DFT results

| Crystal | Space group | System | Method | Remark | Result |
|---|---|---|---|---|---|
| hydroxylated m-HfO2(-111) with 2.3 terminal and 2.3 bridging OH groups per nm² | - | band of the bend of OH bonded to two Hf (the higher in wavenumber of 2 such; one mode per cell) at the reacting site after the step O-H* + MoF6 → O-MoF5* + HF, 1.3 nm² cell | r2SCAN+rVV10 | such values missed their lab check in r2SCAN+rVV10; other bonds also changed, which the equation doesn't show; the product may have lower forms | harmonic vibrational frequency 1058 cm^-1; harmonic frequency with H replaced by D 767 cm^-1 |
| low-cristobalite SiO2(101) (single-silanol coverage: 4.9 nm⁻²) | - | band of the symmetric Si-C stretch of CH3 bonded to Si (mixed with the symmetric Si-O stretch of O bonded to two Si; one mode per cell) at the reacting site before the step O-SiMe3* + AlCl3 → O-AlCl2* + SiMe3Cl (earlier: SiMe3(NMe2) binds at O-H and loses NMe2 as HNMe2), 1.6 nm² cell | DFT (PBEsol) | such values missed their lab check in r2SCAN+rVV10; less sure, as it couples to atoms that were held | harmonic vibrational frequency 586 cm^-1 |
| bare Mo(110) | - | band of the skeletal bend at O bonded to Al, C and two Mo (mixed with the rock of CH3 bonded to C; one mode per cell) at the reacting site after the step AlMe2(OiPr) → AlMe(OiPr)* + Me*, 1.1 nm² cell | DFT (PBEsol) | such values missed their lab check in r2SCAN+rVV10; the product may have lower forms | harmonic vibrational frequency 528 cm^-1 |
| adsorbate-free Ru(0001) | - | loss peak (mostly the C-H stretch of CH3 bonded to N; the 3rd highest in wavenumber of 3 such) in the infrared difference spectrum (after less before, reacting groups only, field normal to the surface, 20 cm-1 line width) of the step NMe2* → NMe* + CH3* (earlier: NMe2 is adsorbed alone), 1.0 nm² cell | r2SCAN+rVV10 | such values missed their lab check in r2SCAN+rVV10; the product may have lower forms | harmonic vibrational frequency 2775 cm^-1 |
| β-Si3N4(10-10) with 4.5 NH2/nm² and 4.5 NH/nm² | - | band of the bend of NH bonded to two Si (mixed with the rock of CH3 bonded to N; 2 modes per cell) at the reacting site after the step N-H* + Hf(NMe2)4 → N-Hf(NMe2)3* + HNMe2, 1.3 nm² cell | r2SCAN+rVV10 | such values missed their lab check in r2SCAN+rVV10; the product may have lower forms | intensity-weighted ⟨ν̃_harm⟩ 1157 cm^-1 |
| wurtzite gallium nitride | P6_3mc | pair made of B substituting for Ga and Sc substituting for Ga (B_Ga–Sc_Ga), charge +1, Cs symmetry, local vibrational mode: the highest of 8, mainly a stretch of N-B | DFT (r2SCAN) | - | harmonic frequency 1005 cm^-1; harmonic vibrational frequency with the defect's ¹¹B replaced by ¹⁰B 1038 cm^-1; harmonic LVM frequency for ¹⁵N instead of ¹⁴N at one nitrogen located 1.49 Å from the defect boron 997 cm^-1 |
| cubic boron arsenide | - | C substituting for As (C_As), charge -1, Td symmetry, local vibrational mode: the 2nd highest of 4, mostly of atoms other than the defect's C, 3-fold degenerate, in a phonon gap | RPBE at r2SCAN's lattice | its lab check passed, but had no case like this | harmonic vibrational frequency (64-site supercell, single k-point) 587 cm^-1 |
| amorphous InGaZnO4 with 6.9 OH per nm² | - | band of the In-O stretch of O bonded to Al, Ga and In (mixed with the bend of OH bonded to Al and In; one mode per cell) at the reacting site before the step O-H* + O-AlMe2* → (O)2AlMe* + CH4 (earlier: AlMe3 monomer binds at O-H and loses Me as CH4), 1.2 nm² cell | DFT (PBEsol) | such values missed their lab check in r2SCAN+rVV10; one small patch, and a learned potential made the glass; less sure, as it couples to atoms that were held | harmonic vibrational frequency 373 cm^-1 |
| bare (10-10) surface of wurtzite ZnO | - | band of the Zn-O stretch of O bonded to Mo and Zn (mixed with the Zn-O stretch of O bonded to Mo and three Zn; one mode per cell) at the reacting site after the step MoO2Cl2 → MoO2Cl* + Cl*, 1.3 nm² cell | DFT (PBEsol) | such values missed their lab check in r2SCAN+rVV10; the product may have lower forms | harmonic vibrational frequency 446 cm^-1 |
| bixbyite indium oxide | Ia-3 | Mg substituting for In (Mg_In), charge -1, S6 symmetry, local vibrational mode: the only one, in a phonon gap | DFT (r2SCAN) | its lab check passed, but had no case like this; may lie within the host's longitudinal optical band | harmonic frequency 271 cm^-1; harmonic frequency with ²⁶Mg replacing ²⁴Mg at the defect's Mg site 267 cm^-1 |
| H-saturated Si(100)-2×1 (two H per dimer, one on each Si) | - | band of the bend of SiH bonded to three Si (10 modes per cell) at the reacting site before the step Si-H* + Ir(acac)3 → Si-Ir(acac)2* + Hacac, 1.2 nm² cell | rev-vdW-DF2 | - | intensity-weighted ⟨ν̃_harm⟩ 595 cm^-1 |
| bare Ir(111) | - | band of the C-H stretch of CH3 bonded to N (the higher in wavenumber of 2 such; 4 modes per cell) at the reacting site after the step Hf(NMe2)4 → Hf(NMe2)3* + NMe2*, 1.0 nm² cell | rev-vdW-DF2 | such values missed their lab check in r2SCAN+rVV10; the product may have lower forms | intensity-weighted ⟨ν̃_harm⟩ 2908 cm^-1 |
| sphalerite zinc telluride | - | pair made of Al substituting for Zn and Al substituting for Zn (Al_Zn–Al_Zn), charge 0, Cs symmetry, local vibrational mode: the highest of 5, shared by the defect's Al and Al | HSE06 at r2SCAN's lattice | - | harmonic vibrational frequency (64-site supercell, single k-point) 393 cm^-1 |
| rutile SnO2 | P42/mnm | N on O's site next to Zn on Sn's site, charge +3, C1 symmetry, local vibrational mode: the highest of 3 | PBEsol at r2SCAN's lattice | its lab check passed, but had no case like this | harmonic frequency 1235 cm^-1 |
| MgO | Fm-3m | B on Mg's site next to F on O's site, charge 0, Cs symmetry, local vibrational mode: the highest of 2 | DFT (r2SCAN) | its lab check passed, but had no case like this | harmonic frequency 968 cm^-1; harmonic vibrational frequency with the defect's ¹¹B replaced by ¹⁰B 1001 cm^-1 |